Calculated properties

formula & symmetry & system & method & remark & result \\
\hline
orthorhombic BiSO$_4$F & Pnma, #62 & - & r2SCAN & has imaginary modes & largest imaginary phonon frequency -33 cm-1; frequency of the highest phonon mode 1250 cm-1; highest zone-center longitudinal optical phonon frequency 1250 cm-1 \\
CdC2O4 & P21/c & electrons & r²SCAN with spin–orbit coupling & - & S at carrier concentration 1e+18 cm⁻³ and T = 900 K -849 μV K⁻¹; S at carrier concentration 1e+19 cm⁻³ and T = 900 K -651 μV K⁻¹; S at carrier concentration 1e+20 cm⁻³ and T = 900 K -452 μV K⁻¹; S at carrier concentration 1e+21 cm⁻³ and T = 900 K -254 μV K⁻¹ \\
trigonal Pt$_2$TlS$_3$ & P$\bar{3}$m1, #164 & electrons & HSE06 with spin–orbit coupling & - & (S²σ/τ)_max at T = 300 K 30 ×10¹⁰ W/(m K² s); (S²σ/τ)_max at T = 600 K 61 ×10¹⁰ W/(m K² s); (S²σ/τ)_max at T = 900 K 76 ×10¹⁰ W/(m K² s) \\
trigonal Th$_2$PON & P3m1, #156 & temperature: 300 K & r2SCAN & - & cubic-to-harmonic force ratio in percent at classical thermal displacements 12; four-phonon percentage of the total scattering rate of heat-carrying phonons 4; percent of lattice heat conduction due to interband phonon tunneling 1 \\
La3AgSnS7 & P63 & - & r2SCAN & without LO-TO splitting & highest phonon wavenumber at q = 0 (without LO–TO splitting) 390 cm-1 \\
BaZn2(BO3)2 & P212121 & - & r2SCAN & - & frequency of the most intense IR-active phonon 1213 cm-1; infrared intensity I$_{IR}$ of the strongest IR-active phonon 1262 km/mol; ΣI_IR 7421 km/mol; maximum polar LO phonon wavenumber 1410 cm-1 \\
monoclinic MoSnF$_6$ & C2/m, #12 & - & r²SCAN+U & - & NN Mo–F separation 1.95 Å; NN Sn–F separation 2.33 Å \\
monoclinic FeMnSi$_2$O$_6$ & C2/c, #15 & temperature: 300 K & r²SCAN+U & - & frequency below which phonons contribute 50% of κ$_L$ in 100 nm grains 92 cm-1; frequency below which phonons contribute 90% of κ$_L$ in 100 nm grains 379 cm-1 \\
Ca2SnI6 & P-31m & - & r²SCAN+rVV10 & - & √⟨u²⟩ per Cartesian component for Ca at 0 K 0.059 Å; √⟨u²⟩ per Cartesian component for Sn at 0 K 0.048 Å; √⟨u²⟩ per Cartesian component for I at 0 K 0.049 Å \\
rhombohedral In$_4$MnCuS$_8$ & R3m, #160 & temperature: 300 K & r2SCAN & metallic, and in good metals electrons carry most of the heat; the lattice part leaves out scattering by electrons, so may be too high & grain-interior phonon thermal conductivity parallel to a at 100 nm grain size 2.1 W/(m·K); lattice thermal conductivity κ$_L$ of an individual 100 nm crystallite along the b axis 2.1 W/(m·K); lattice contribution to the thermal conductivity along c within one grain of size 100 nm 2.0 W/(m·K) \\
MoSi2-type Ni$_2$Ta & - & - & r2SCAN & - & resistivity ρ at 300 K 18.0 micro-ohm cm \\
tetragonal ordered Mg$_{0.25}$Hg$_{0.25}$Cd$_{0.5}$S & I$\bar{4}$2m, #121 & - & r2SCAN & - & powder SHG coefficient 14.7 pm/V; largest nonlinear optical coefficient d with fundamental and second harmonic polarised in the same direction 20.1 pm/V; Miller's ratio 0.163 pm/V \\
trigonal SnFe$_2$Ba$_3$O$_9$ & P$\bar{3}$m1, #164 & - & r²SCAN+U & - & rms vibrational amplitude of barium in the c direction at 298 K 0.070 Å; root-mean-square displacement of barium perpendicular to the c axis at 298 K 0.070 Å; rms vibrational amplitude of iron in the c direction at 298 K 0.062 Å; root-mean-square displacement of iron perpendicular to the c axis at 298 K 0.065 Å; rms vibrational amplitude of tin in the c direction at 298 K 0.057 Å; root-mean-square displacement of tin perpendicular to the c axis at 298 K 0.055 Å \\
La2AgAlS5 & Cmc21 & - & r2SCAN & - & ε(0) 18.7 \\
luzonite Ga$_{0.75}$Al$_{0.25}$As & P$\bar{4}$3m, #215 & holes & HSE06 with spin–orbit coupling & - & S at carrier concentration 1e+18 cm⁻³ and T = 600 K 561 μV K⁻¹; S at carrier concentration 1e+19 cm⁻³ and T = 600 K 365 μV K⁻¹; S at carrier concentration 1e+20 cm⁻³ and T = 600 K 188 μV K⁻¹; S at carrier concentration 1e+21 cm⁻³ and T = 600 K 76 μV K⁻¹ \\
tetragonal ordered ZnGe$_{0.5}$Si$_{0.5}$P$_2$ & I$\bar{4}$, #82 & - & r²SCAN with spin–orbit coupling & - & intrinsic σ/τ at 900 K 0.0015 ×10¹⁸ per Ω m s \\